With HSE, we obtain for a substitutional B impurity at the O site (B$_{O}$) in B-Ta$_{2}$O$_{5}$ (8f site, 2-fold Ta coordination, ⟨d⟩ = 1.92 Å) (remark: an unsure finite-size correction; the host's gap is unsure) a transition level above valence band (+5/+3) of 3.57 eV and a transition level below conduction band (+5/+3) of 1.18 eV.
With r2SCAN with HSE06 band edges, we obtain for a substitutional Zn impurity at the Hf site (Zn$_{Hf}$) in HfZrO$_{4}$ [P2$_{1}$, #4] (ordered alloy) (remark: the host's gap may be too narrow; the carriers probably lie mostly on the host's atoms) a transition level above valence band (+2/0) of 0.96 eV and a transition level below conduction band (+2/0) of 4.74 eV.